DFT results

When PdPtFe$_{2}$ [P4/mmm] (under biaxial strain of -1% in the (100) plane) is calculated with optB86b-vdW, the density of states within about 0.2 eV of the Fermi level is 0.642 states/eV per atom, the mean Fermi velocity is 4.106 10⁵ m/s, the spin polarisation near the Fermi level is -50.82 %, the largest spin moment on one atom is 2.846 μB, the energy relative to the unstrained cell is 2.368 meV/atom and the mean in-plane stress, positive in tension is -2.813 GPa.
When KCrVO5 [Pmn21] is calculated with PBE+U, the formation energy is -2.2 eV/atom.
When wurtzite aluminum nitride [P6$_{3}$mc] (+2% axial strain in the [0001] direction) is calculated with PET-MAD-S 1.6 (machine-learned potential), the energy relative to the unstrained cell is 4.232 meV/atom and the uniaxial stress, positive in tension is 6.593 GPa.
When MoZrN$_{2}$ [P4/mmm] is calculated with MS2, the density of states within about 0.2 eV of the Fermi level is 0.628 states/eV per atom and the mean Fermi velocity is 4.990 10⁵ m/s.
When SnPdNi$_{2}$ [F$\bar{4}$3m] is calculated with GGA-PBE, the density is 9.869 g/cm³, the mean distance to the nearest neighbour is 2.655 Å, the lattice constant a is 6.132 Å and the mean distance from the Pd site to its 8 nearest neighbours is 2.655 Å.
We ran r²SCAN on Na$_{2}$F$_{3}$ [R$\bar{3}$c] and found that its formation energy is -2.2 eV/atom.
When TiNiAl [Amm2] is calculated with SevenNet-l3i5 (machine-learned potential), the formation energy is -0.5 eV/atom.
When TaVCN [Cm] is calculated with GGA-PBE, the volume is 10 Å³/atom.
When GaInSc$_{2}$O$_{6}$ [P$\bar{3}$m1] (+2% biaxial strain parallel to (0001), zero out-of-plane strain) is calculated with GGA-PBEsol, the energy relative to the unstrained cell is 12.53 meV/atom and the mean in-plane stress, positive in tension is 8.262 GPa.
When ZrTa2MoSi8 [C222] is calculated with WC (remark: doubtful: it includes the strain energy of another functional's geometry), the formation energy is -0.5 eV/atom.
We ran GGA-PBEsol on Mo$_{2}$NbZrSi$_{4}$ [Pmmm] and found that its volume is 15 Å³/atom.
We ran r²SCAN on Sc$_{3}$GaO$_{6}$ [R3] (under biaxial strain of -0.5% in the (0001) plane) and found that its strain normal to the (0001) plane is 0.459 %.
We ran PW91 on TiMoHfO$_{6}$ [P3m1] and found that its magnetic moment is 0.2 μB/atom.
When SnGeCO [R3m] is calculated with r²SCAN, the theoretical band gap is 0.6 eV.
When iron arsenic sulfide [P2$_{1}$/c] is calculated with WC (remark: doubtful), the hole mass (harmonic mean over directions) is 2.285 m_e.
When BiLi$_{6}$AsO$_{8}$ [P2] is calculated with GGA-PBEsol, the volume is 9 Å³/atom.